Computed values

| Crystal | Symmetry | System | Functional | Remark | Result |
|---|---|---|---|---|---|
| HgZnAl6 | P4/mmm, No. 123 | -2.4% biaxial strain in the (110) plane | WC | - | D(E) averaged from about 0.2 eV below to about 0.2 eV above E_F 0.364 states/eV per atom |
| VMoGe2Si2 | F222, No. 22 | on the lattice of TiMoGe2Si2 | AM05 | - | D(E) averaged from about 0.2 eV below to about 0.2 eV above E_F 0.591 states/eV per atom |
| CoNiSnSi | P4mm, No. 99 | - | PBE | doubtful | D(E) averaged from about 0.2 eV below to about 0.2 eV above E_F 0.521 states/eV per atom |
| La2AgCuSi2 | P-6m2 | -0.8% uniaxial strain along [0001] | PBEsol | - | D(E) averaged from about 0.2 eV below to about 0.2 eV above E_F 0.639 states/eV per atom; strain energy 0.280 meV atom⁻¹; uniaxial stress (tension positive) -0.636 GPa |
| TaNbCo3Cu3 | P-6m2, No. 187 | - | PBEsol | - | D(E) averaged from about 0.2 eV below to about 0.2 eV above E_F 0.823 states/eV per atom |
| Ti2HfCN2 | P3m1, No. 156 | - | PBE | - | D(E) averaged from about 0.2 eV below to about 0.2 eV above E_F 0.372 states/eV per atom |
| Ni2AuSn | Fm-3m | - | LDA | - | D(E) averaged from about 0.2 eV below to about 0.2 eV above E_F 0.496 states/eV per atom; average Fermi velocity 7.063 10⁵ m/s; G_Hill 32.67 GPa; E_Hill 92.69 GPa; c11 199.9 GPa; c12 184.9 GPa |
| MoNiSi | F-43m, No. 216 | - | r²SCAN | - | D(E) averaged from about 0.2 eV below to about 0.2 eV above E_F 0.417 states/eV per atom; average Fermi velocity 1.740 10⁵ m/s; spin polarization near E_F 37.24 %; maximum local spin moment 1.347 μ_B |